formula; space group; method; remark; result
Rb15Ag8Tb8CuCl48; R3m, No. 160; r²SCAN+rVV10; -; energy above the convex hull of competing phases 51 meV/atom
Y17Zr20N40; R3m, No. 160; r2SCAN meta-GGA; -; "energy above the convex hull of competing phases 52 meV/atom; cohesive energy per atom 6.77 eV atom⁻¹; N(EF) 0.15 per eV per atom"
CaGaAlSi; P-3m1, No. 164; r2SCAN meta-GGA; -; "energy above the convex hull of competing phases 17 meV/atom; N(EF) 0.20 per eV per atom"
GdY17Ga6O36; Cm, No. 8; r2SCAN meta-GGA; -; "energy above the convex hull of competing phases 71 meV/atom; cohesive energy per atom 6.60 eV atom⁻¹"
Rb2NaCrF6; Fm-3m, No. 225; r²SCAN+U; -; energy above the convex hull of competing phases -57 meV/atom
NaSiB3; R-3m, No. 166; r²SCAN+rVV10; -; energy above the convex hull of competing phases -59 meV/atom
Li7MgGa3Al4O15; C2/m, No. 12; r2SCAN meta-GGA; -; "energy above the convex hull of competing phases 32 meV/atom; cohesive energy per atom 5.24 eV atom⁻¹"
Rb5Gd2Sc3O10; Cmcm; r²SCAN+rVV10; -; energy above the convex hull of competing phases 18 meV/atom
hexagonal vanadium diboride; -; r2SCAN meta-GGA; -; "energy above the convex hull of competing phases -61 meV/atom; N(EF) 0.39 per eV per atom"
LiBiO3 (lithium bismuthate); Pnna, No. 52; HSE06 hybrid DFT; with spin-orbit coupling; energy above the convex hull of competing phases 35 meV/atom
BaSrSiO4; P212121, No. 19; r2SCAN meta-GGA; -; energy above the convex hull of competing phases -15 meV/atom
LaAcO2S; P3m1, No. 156; r²SCAN+rVV10; -; energy above the convex hull of competing phases 10 meV/atom
CsHf8Nb8Si16Sb9Te7; Cm; r²SCAN+rVV10; -; "energy above the convex hull of competing phases 50 meV/atom; N(EF) 0.22 per eV per atom"
Ca16SmCu31O64; P-1, No. 2; r²SCAN+U; -; energy above the convex hull of competing phases 21 meV/atom
GdSnI8O23Cl; P1, No. 1; r²SCAN+rVV10; -; "energy above the convex hull of competing phases 55 meV/atom; cohesive energy per atom 3.23 eV atom⁻¹"
Ba2Bi2O5; Pbam, No. 55; r2SCAN meta-GGA; with spin-orbit coupling; energy above the convex hull of competing phases 41 meV/atom